Calculated properties

- bare (111)-oriented nickel surface, ordered monolayer of the amine C10H6F17N (R-NH2 → RNH2*, R = 1H,1H,2H,2H-perfluorodecyl), 2.4 molecules per square nanometre, with 1 in the computational cell: r2SCAN+rVV10 on rev-vdW-DF2 geometries (remark: not checked against measurements; uncertain by about 0.2 μB) adsorption-induced change in the spin magnetic moment of the ferromagnetic slab -0.3 μB per molecule
- bare (0001)-oriented cobalt surface, ordered monolayer of the thiol C18H38S (R-SH → RS* + ½ H2, R = octadecyl), 5.44 molecules per square nanometre, with 2 in the computational cell: optB88-vdW on rev-vdW-DF2 geometries (remark: not checked against measurements; uncertain by about 0.2 μB) adsorption-induced change in the spin magnetic moment of the ferromagnetic slab -0.5 μB per molecule